According to DD-PBE0 on HSE06 geometries, Fe on Al's site in α-Al2O3 (R-3c) (charge 0, spin 5/2, about C3 symmetry, nucleus: Al with 6 O at 1.85 to 1.97 Å, 3.56 Å from the atom with the most spin, mean of 3 alike) (remark: the isotropic part lacks core polarization) has a ²⁷Al Fermi contact coupling A$_{iso}$ of 0.72 MHz and a ²⁷Al anisotropic hyperfine constant b (A∥ = a + 2b) of 0.48 MHz.